Task: estimate the r2SCAN+U shifted to the HSE06 gap result for LiVF4 [P2/c].
Answer: 589 nm refractive index along an indicatrix axis inclined at 42° to a 1.49, nb(589 nm) 1.56 and n(589 nm) at 44° from c 1.58

Task: estimate the r2SCAN shifted to the HSE06 gap result for the gallium tantalum oxide GaTaO4 [Pnc2].
Answer: RI at 589 nm (along a) 2.19, nb(589 nm) 2.18 and real part of the refractive index for E ∥ c at 589 nm 2.07

Q: What does r2SCAN+rVV10 shifted to the HSE06 gap give for CsLa3CBr6 [C2/m]?
A: The n(589 nm) at 30° from c is 1.73, the 589 nm refractive index along an indicatrix axis inclined at 29° to a is 1.78 and the nb(589 nm) is 2.46.

Q: What does r2SCAN+rVV10 shifted to the HSE06 gap give for C32H30N10O4S2 [P-1]?
A: The index of refraction at 32° to the b-axis for a wavelength of 589 nm is 1.74, the n(589 nm) at 40° from c is 1.88 and the 589 nm refractive index along an indicatrix axis inclined at 45° to a is 2.11.

Task: estimate the r2SCAN shifted to the HSE06 gap with spin–orbit coupling result for KIF2 [R-3m].
Answer: n(E ⊥ c) at 589 nm 1.53 and real part of the refractive index for E ∥ c at 589 nm 1.79

Q: What does r2SCAN+rVV10 shifted to the HSE06 gap give for the rubidium bismuth neptunium sulfide Rb4BiNp3S8 [R-3m]?
A: The n(E ⊥ c) at 589 nm is 2.50 and the real part of the refractive index for E ∥ c at 589 nm is 2.39.

Task: estimate the r2SCAN+rVV10 shifted to the HSE06 gap result for Na3NpSb2Se6 [C2/m].
Answer: refractive index along c* at a wavelength of 589 nm 3.04, nb(589 nm) 3.44 and RI at 589 nm (along a) 3.44

Task: estimate the r2SCAN+rVV10 shifted to the HSE06 gap result for the strontium gold antimonide Sr8AuSb5 [I-4].
Answer: n(E ⊥ c) at 589 nm 3.64 and real part of the refractive index for E ∥ c at 589 nm 3.71

Q: What does r2SCAN+rVV10 shifted to the HSE06 gap give for CsPuHBr6 [P1]?
A: The n(589 nm, E nearly ⊥ ac) is 1.94, the 589 nm refractive index along an indicatrix axis inclined at 6° to a is 2.10 and the n(589 nm) at 6° from c is 2.29.

Q: What does r2SCAN shifted to the HSE06 gap give for the bismuth ruthenium oxide BiRuO4 [Cmcm]?
A: The RI at 589 nm (along a) is 4.27, the nb(589 nm) is 3.42 and the real part of the refractive index for E ∥ c at 589 nm is 4.15.

Task: estimate the r2SCAN shifted to the HSE06 gap result for Mg2SiO4 [P-3m1].
Answer: n(E ⊥ c) at 589 nm 1.63 and real part of the refractive index for E ∥ c at 589 nm 1.65
Experiment gives Mg2SiO4 (olivine) a refractive index of 1.651 (at 589 nm, mean index) and a refractive index of 1.65 (at 589 nm, mean index).

Task: estimate the r2SCAN+rVV10 shifted to the HSE06 gap result for TlHgInF2 [P21/m].
Answer: principal refractive index at 589 nm (axis close to the bc-plane normal) 2.90, nb(589 nm) 4.02 and n(589 nm) at 6° from c 4.17

Q: What does r2SCAN+rVV10 shifted to the HSE06 gap give for the francium copper plutonium sulfide FrCuPuS3 [Cmcm]?
A: The RI at 589 nm (along a) is 3.30, the nb(589 nm) is 2.39 and the real part of the refractive index for E ∥ c at 589 nm is 4.35.

Task: estimate the r2SCAN+rVV10 shifted to the HSE06 gap result for C6H5NO2S3 [P21/c].
Answer: 589 nm refractive index along an indicatrix axis inclined at 27° to a 1.73, nb(589 nm) 2.03 and n(589 nm) at 48° from c 2.08

Q: What does r2SCAN shifted to the HSE06 gap give for HgBeS2 [P-4m2]?
A: The n(E ⊥ c) at 589 nm is 2.82 and the real part of the refractive index for E ∥ c at 589 nm is 2.84.

Q: What does r2SCAN+rVV10 shifted to the HSE06 gap give for CdGa2Br2Cl6 [P-3]?
A: The n(E ⊥ c) at 589 nm is 1.78 and the real part of the refractive index for E ∥ c at 589 nm is 1.86.